Calculated properties

Within r²SCAN+rVV10, MnNbSe3 (space group P21/m, #11) (remark: doubtful: this method may have relaxed the cell to another structure than the given one) is found to have a formation energy of -0.91 eV per atom. Within SevenNet-l3i5 (machine-learned potential), Ag2UO4 (space group Cmmm, #65) is found to have a formation energy of -1.71 eV per atom. Within PBEsol, ZrRuAs (space group P-62m, #189) is found to have a formation energy of -0.90 eV per atom. Ba5Bi2OTe (space group P4/mmm) was studied in PBEsol, where its formation energy equals -1.55 eV per atom. Within HSE06, Ni5Sn (space group R32, #155) (FM state) (remark: doubtful) is found to have a formation energy of -0.13 eV per atom. ordered Sc0.5In0.5N (space group R-3m, #166) was studied in TPSS, where its formation energy equals -0.87 eV per atom. Within LDA, Ca4Sb2S (space group I4/mmm, #139) is found to have a formation energy of -1.36 eV per atom. ordered AlSe0.75S0.25 (space group P3m1, #156) was studied in PET-OMat-S+D3(BJ) (machine-learned potential), where its formation energy equals -0.71 eV per atom. Within r2SCAN, Ca2NbO4 (space group I4/mmm, #139) is found to have a formation energy of -3.04 eV per atom. ordered Mg0.4Cd0.6Se0.6Te0.4 (space group R3m, #160) was studied in mBEEF (remark: doubtful: it includes the strain energy of another functional's geometry), where its formation energy equals -0.87 eV per atom. FeCo3Pd3 (space group Imm2) was studied in MACE-MPA-0 (machine-learned potential), where its formation energy equals 0.03 eV per atom. LiTiPt6 (space group P4/mmm, #123) was studied in r2SCAN, where its formation energy equals -0.72 eV per atom. CrRu5 (space group P-62m) was studied in PET-OMat-S (machine-learned potential), where its formation energy equals 0.01 eV per atom. Na2MgSnCl6 (space group R3, #146) was studied in WC, where its formation energy equals -1.82 eV per atom. TiNb3Co7Al (space group R3m, #160) was studied in PET-OMat-S (machine-learned potential), where its formation energy equals -0.27 eV per atom. ScVCr2O6 (space group R3, #146) was studied in PBEsol (remark: not the ground state), where its formation energy equals -2.45 eV per atom. Within LDA, WAu7 (space group Fm-3m) (remark: doubtful: it includes the strain energy of another functional's geometry) is found to have a formation energy of 0.37 eV per atom. RbYCl2Br2 (space group R3m, #160) was studied in PBEsol, where its formation energy equals -2.06 eV per atom. Ba2SnO4 (space group Fddd, #70) was studied in MACE-MPA-0 (machine-learned potential), where its formation energy equals -2.40 eV per atom. Within LDA, Sb3Ga3P2As4 (space group P3m1, #156) (remark: doubtful: it includes the strain energy of another functional's geometry) is found to have a formation energy of 0.07 eV per atom. Within PET-OMat-S (machine-learned potential), PbGeBr4 (space group P2/m, #10) (remark: doubtful: it includes the strain energy of another functional's geometry) is found to have a formation energy of -0.88 eV per atom. Within HSE06, ordered K0.25Cs0.75I (space group Cmmm, #65) is found to have a formation energy of -1.73 eV per atom. Within PET-OMat-S (machine-learned potential), Ti2MnIr2PdIn2 (space group P-4m2, #115) is found to have a formation energy of -0.45 eV per atom. Within MACE-MPA-0 (machine-learned potential), CaNi2AlAs (space group I-4m2, #119) is found to have a formation energy of -0.46 eV per atom. Eu2Re3B6 (space group C2/c, #15) was studied in PBE+U, where its formation energy equals -0.26 eV per atom. Experiment gives MgS (Fm-3m) a formation enthalpy of -346 kJ/mol (298.15 K). Within PET-OMat-S+D3(BJ) (machine-learned potential), MgS (space group P3m1) is found to have a formation energy of -1.50 eV per atom. Within r2SCAN, Mg2SnS4 (space group Fd-3m) is found to have a formation energy of -1.14 eV per atom. CuAgAl2S3Te (space group Cm, #8) was studied in vdW-DF (remark: doubtful: it includes the strain energy of another functional's geometry), where its formation energy equals -0.76 eV per atom. Co2PdFe9 (space group P4/mmm) was studied in PBEsol, where its formation energy equals 0.03 eV per atom. Cd4BeS5 (space group R3m) was studied in r2SCAN, where its formation energy equals -0.79 eV per atom. Within PBEsol, AgCuSnTe3 (space group P21/m, #11) is found to have a formation energy of -0.09 eV per atom. Within PET-OMat-S (machine-learned potential), Hf5AgIn4 (space group P4/mmm) is found to have a formation energy of -0.12 eV per atom.